O on N's site near the interface of Al2O3 on GaN(0001), 6.1 Å into the GaN from interface 2, the N face, (000-1), of GaN against Al2O3, at a site bonded to 4 Ga; TASK (remark: one site in one model; shallow levels aren't counted); sole stable charge state within the GaN band gap: 1 e
thermal (plasma-free) ALD of Ru on Ru(10-11), Ru(Me-amd)2(CO)2 + CH3OH chemistry, doses: 10 Pa for 2 s then 100 Pa for 10 s, with 5 s purges, Me-amd: N,N'-dimethylacetamidinate; a mean-field microkinetic model on RPBE//rev-vdW-DF2 (worse than guessing on published processes) (remark: this model missed its lab check; the precursor already loosens a ligand as it lands; the model has no sink for the precursor's carbon, so any that stays limits growth; no growth of Ru, with solid C favoured; that may be false, as this functional puts deposition too far uphill); net GPC (Ru, 100 °C): 0.00 atoms/nm²; net GPC (Ru, 200 °C): 0.00 atoms/nm²
regular O atom (as a self-trapping site) near the interface of amorphous HfO2 on amorphous In3GaZn2O8, 4.3 Å from interface 2 in a-In3GaZn2O8, coordinated by 3 In; TASK (remark: one site in one model; shallow levels aren't counted); charge state stable throughout the band gap of amorphous In3GaZn2O8: 0.00 e
amorphous oxide with a metal composition of In:Ga:Zn = 3:2:1, O atom (bonded to 1 In and 2 Ga; 2.76 Å from the defect) at interstitial H (charge +1; as a hydroxyl; nearest metals Ga at 2.5 Å, In at 2.6 Å, Ga at 2.6 Å, In at 2.7 Å and In at 2.8 Å); HSE06 on r2SCAN geometries (remark: such values missed their lab check; a learned potential made the glass); C_Q (e²qQ/h) of ¹⁷O: 4.11 MHz
MoO2Cl2* → MoO2Cl* + Cl* on Mo(110) precovered with 3.6 C2H5/nm², in-plane cell area 1.12 nm²; optB88-vdW//rev-vdW-DF2 (remark: the same calculation in rev-vdW-DF2 missed its lab check on clean surfaces' barriers; the layer rearranges into a higher form than its reference, and a lower one may exist; it may split as it lands; no saddle, and the path may rise further); energy of the highest point on the proposed path relative to the adsorbed reactant: 0.28 eV
free-standing TiO2 in the rutile structure (P42/mnm, (110) slab, thickness = 6 cation layers), unterminated 2×1 slab cell, 38 Å², 1 La replacing Ti with 1 H at interstitial sites, dopants in the middle of the slab; one-shot HSE06 on r2SCAN+rVV10 orbitals and geometries (remark: not checked against measurements; one-shot gaps come out too wide in this compound; the k-mesh can miss a band edge); higher-vacuum-level-side electron affinity: 5.83 eV; electron affinity (EA) on the lower-vacuum-level side: 4.04 eV; computed band gap Eg (counting any surface states): 2.6 eV
NiCl2(10-14), reaction Ni* + Cl* + Hacnac(g) → Ni(acnac)* + HCl(g) (acnac = 4-iminopent-2-en-2-olate) at a top Ni atom (originally bonded to 5 Cl), 1.44 nm² cell; rev-vdW-DF2//r2SCAN+rVV10 (remark: not checked against measurements); ligand-uptake reaction energy: 0.02 eV
bixbyite indium(III) oxide, cadmium dopant on an indium site, -1 charge state on the C2 indium site, excluding phonon scattering by free carriers; PBEsol (partly with r2SCAN force constants) + T-matrix and Boltzmann transport (remark: the same calculation in r2SCAN missed its lab check on dopants that give free carriers; the defect's scattering is probably a little low); concentration of defects at which the phonon thermal conductivity at room temperature falls by 10%: 3.2e+20 cm⁻³
gaseous MoCl5(NiPr2)⁻, doublet, anion of: pentachloro(diisopropylamido)molybdenum; ωB97X-D3(BJ); Hirshfeld charge of the molybdenum atom: 0.64 e; minimum Hirshfeld atomic charge q(Cl): -0.39 e; highest q_Hirshfeld among the Cl atoms: -0.27 e; Hirshfeld group charge of the N(i-Pr)₂ ligand: -0.19 e; Hirshfeld ρs(Mo): 1.01; minimum Cl atomic spin population (Hirshfeld): 0.03
Si(100)-(2×1), with one H on each dimer atom, one impact of a neutral 50 eV Ar atom, incident along the normal, aimed at a point 0.1 Å from the middle of the widest gap between the top atoms, on a line that passes 1.91 Å from Si 1.2 Å below the top and 0.15 Å from Si 2.5 Å below the top, slab at 0 K, depths below the host's highest atom, negative above it; r2SCAN molecular dynamics (remark: one trajectory, not a mean); potential energy gained by the system at time 26.9 fs: 20.16 eV; potential energy gained by the system at time 29.2 fs: 24.33 eV; potential energy gained by the system at time 120.6 fs: 21.32 eV; potential energy gained by the system at time 246 fs: 15.64 eV; potential energy gained by the system at time 413.2 fs: 14.20 eV; potential energy gained by the system at time 538.6 fs: 13.18 eV
wurtzite-phase Al0.67Sc0.33N in which arsenic occupies 8.33% of the anion positions, fully relaxed Al32Sc16N44As4 supercell, one special quasi-random structure; PBEsol (remark: the same calculation in r2SCAN+rVV10 missed its lab check); εxx^∞ (x ⊥ c): 6.15; ε∞ parallel to c: 6.75
near-interfacial interstitial C in a stack of nitrided SiO2 on the polar faces of 4H-SiC, 5.5 Å into the amorphous SiO2 from interface 1, the Si face, (0001), of 4H-SiC against nitrided SiO2, bonded to 1 O + 1 Si at charge +2, bonded to 1 O + 2 Si at charge -1; HSE06 (remark: one site in one model; shallow levels aren't counted; includes a wider rearrangement of the stack); stable charge state q at EF = EV (4H-SiC): 2 e; lowest-formation-energy charge state at the 4H-SiC conduction band minimum: 0.00 e